Simulation summary

Q: What does PBEsol give for Br substituting for S (next to 1 Hf and 2 Zr) in a sheet of HfZrTaS6 (1 in 18)?
A: The ΔE_sub is -0.03 eV.

Q: What does PBEsol give for Pb_Sn (site 1 of 7) in Co2Sn13 (P-1) (1/26 substitution)?
A: The ΔE_sub is 0.35 eV.

Q: What does PBEsol give for B_C in C6Cs2FeMnN6 (I4/mmm) (1/12 substitution)?
A: The ΔE_sub is -0.05 eV.

Task: estimate the MACE-MPA-0 (machine-learned potential) result for Al_Sn in Ag2MgSn (P4/mmm) (1/8 substitution).
Answer: ΔE_sub 0.06 eV

Q: What does r²SCAN give for Te_Se (3-fold site) in Co4InSe8 (I-4m2) (1/16 substitution)?
A: The ΔE_sub is 0.23 eV.

Q: What does PBEsol give for Se_O (5-fold site) in Mg6O8Zr (Fm-3m) (1/32 substitution)?
A: The ΔE_sub is 4.68 eV.

Q: What does r2SCAN+SOC give for Na_Ba in cubic BaO3Zr (1/8 substitution)?
A: The ΔE_sub is 5.23 eV.

Task: estimate the SevenNet-0 (machine-learned potential) result for Sb_W in Al12W (Im-3) (1/4 substitution).
Answer: ΔE_sub 3.38 eV

Q: What does r2SCAN+rVV10 give for Ge_Sn in O6SnSrTe (P312) (1/6 substitution)?
A: The ΔE_sub is 0.00 eV.

Q: What does PBEsol give for Cu_Ni in MgNi2P2 (I4/mmm) (1/10 substitution)?
A: The ΔE_sub is 0.97 eV.

Q: What does SevenNet-l3i5 (machine-learned potential) give for Cu_Zn (site 1 of 6) in Mg2S7SeZn6 (Cm) (1/12 substitution)?
A: The ΔE_sub is 1.41 eV.

Task: estimate the r²SCAN result for P_Ge (next to 1 Ge and 3 Si) in GeSi4Sn (P3m1) (1/6 substitution).
Answer: ΔE_sub 0.71 eV

Task: estimate the r2SCAN+SOC result for Sb_Al (site 1 of 3) in Al5W (P6322) (1/30 substitution).
Answer: ΔE_sub 2.16 eV

Q: What does MS0 give for In_W in Mo3Se7TeW (P3m1) (1/4 substitution) (remark: doubtful: it includes the strain energy of another functional's geometry)?
A: The ΔE_sub is 4.36 eV.

Task: estimate the GAM result for Ge substituting for In in ScInMn2O6 (R3) (1 in 4) (remark: doubtful: it includes the strain energy of another functional's geometry).
Answer: ΔE_sub -0.14 eV

Task: estimate the r2SCAN+rVV10 result for Ag_Pd (site 3 of 4) in keithconnite (Pd20Te7) (1/20 substitution).
Answer: ΔE_sub 0.36 eV

Q: What does HSE06 give for K_Sr in Ba5Ca5Sr2 (C2/m) (1/6 substitution)?
A: The ΔE_sub is 0.41 eV.

Q: What does LDA give for Si substituting for Ge in Ag2GeTe3 (Cc) (1 in 6) (remark: doubtful: it includes the strain energy of another functional's geometry)?
A: The ΔE_sub is -0.01 eV.

Task: estimate the LDA result for Sb substituting for Se (4-fold site) in PbCd3Se2Te2 (Cm) (1 in 8) (remark: doubtful: it includes the strain energy of another functional's geometry).
Answer: ΔE_sub 1.64 eV

Q: What does PBEsol give for Au_Ge (site 4 of 5) in Ge5SeSnTe5 (P1) (1/10 substitution)?
A: The ΔE_sub is 0.50 eV.

Q: What does r²SCAN give for Cl_O (site 1 of 4) in CrLaO4 (P21/c) (1/16 substitution)?
A: The ΔE_sub is 1.57 eV.

Q: What does PBEsol give for Ga_Si in La4SbSi2 (I-42d) (1/8 substitution)?
A: The ΔE_sub is 0.48 eV.

Task: estimate the PBEsol result for Fe_Co (3-fold site) in Co2O4Rb5 (P-1) (1/8 substitution).
Answer: ΔE_sub -0.28 eV

Task: estimate the PET-OMat-S (machine-learned potential) result for In_B in chalcopyrite BCuS2 (1/8 substitution).
Answer: ΔE_sub 0.57 eV

Q: What does r²SCAN give for Sc_Cu in Cu2O2Sr (I41/amd) (1/12 substitution)?
A: The ΔE_sub is -0.89 eV.

Q: What does r²SCAN give for Se_S (site 2 of 3) in GeS5Sc5 (C2/m) (1/20 substitution)?
A: The ΔE_sub is 0.53 eV.

Q: What does optB88-vdW give for Sn_Ta (next to 12 Co and 4 Ta) in Co8Ta3Ti (P-4m2) (1/6 substitution) (remark: doubtful: it includes the strain energy of another functional's geometry)?
A: The ΔE_sub is 0.84 eV.

Task: estimate the PBEsol result for Pt substituting for Al in PdAl2 (Fm-3m) (1 in 32) (remark: doubtful).
Answer: ΔE_sub 0.61 eV

Q: What does r²SCAN give for Ag_Pb in HgPbSSe (P3m1) (1/9 substitution)?
A: The ΔE_sub is 1.64 eV.

Q: What does PBEsol give for S_P in As2In6PSb3 (P3m1) (1/4 substitution)?
A: The ΔE_sub is -0.37 eV.

Q: What does MS-PBEl give for Be_In in wolframite-type InO4V (P2/c) (1/4 substitution) (remark: doubtful: it includes the strain energy of another functional's geometry)?
A: The ΔE_sub is -0.21 eV.

Task: estimate the HSE06 result for Hf_Zn in stannite-type Cu2GeTe4Zn (1/4 substitution).
Answer: ΔE_sub 0.62 eV